Compound, Symmetry, Functional, Theoretical band gap E_g [eV], measured
rutile SnO₂, -, HSE, 2.93, "band gap 3.54 eV (rutile, 298 K, direct)"
Sr₂Cu₂ThS₅, C2/m, HSE, 1.90, -